Calculated properties

Within hybrid DFT (HSE06), BaTa2O6 (barium metatantalate) (space group #38) is found to have a calculated least direct gap of 4.49 eV. As measured, BaTa2O6 (tetragonal, P4/mbm) has a band gap of 3.8 eV.

Within hybrid DFT (HSE06), Cl2O (space group I41/amd) is found to have a calculated least direct gap of 2.85 eV.

copper(I) bromide-IV was studied in hybrid DFT (HSE06), where its calculated least direct gap equals 2.52 eV. In experiments on CuBr (cubic, F-43m), the band gap is 2.94 eV (300 K, direct).

Within hybrid DFT (HSE06), Sr2AuO2I (space group #166) is found to have a calculated least direct gap of 3.72 eV.

beta-BaZn2As2 (space group I4/mmm) was studied in hybrid DFT (HSE06), where its calculated least direct gap equals 0.76 eV.

BiZnO2Cl (space group #99) was studied in hybrid DFT (HSE06), where its calculated least direct gap equals 4.17 eV.

Within hybrid DFT (HSE06), CsAgF2 (space group #140) is found to have a calculated least direct gap of 3.17 eV.

Within r2SCAN+rVV10, CsLiMn2Sb2 (space group #99) is found to have a calculated least direct gap of 0.84 eV.

Li4TeO5 (space group P-1) was studied in hybrid DFT (HSE06), where its calculated least direct gap equals 5.08 eV and its calculated band gap with spin-orbit coupling equals 4.90 eV.

Cu2FeNbS4 (space group #111) was studied in DFT (PBE), where its calculated least direct gap equals 0.64 eV.

Within hybrid DFT (HSE06), ideal beta-cristobalite GeO2 (space group Fd-3m) is found to have a calculated least direct gap of 5.01 eV and a density of 2.80 g/cm³. Measurements on GeO2 (rutile, P42/mnm) find a band gap of 4.68 eV. Measurements on GeO2 (α, tetragonal, P42/mnm) find a density of 6.239 g/cm³ (293 K).

Within hybrid DFT (HSE06), ZnIn2Te4 (zinc indium telluride) (space group #82) is found to have a calculated least direct gap of 1.61 eV. Experimentally, ZnIn2Te4 (I-4) has a smallest direct gap of 1.87 eV (reflectivity).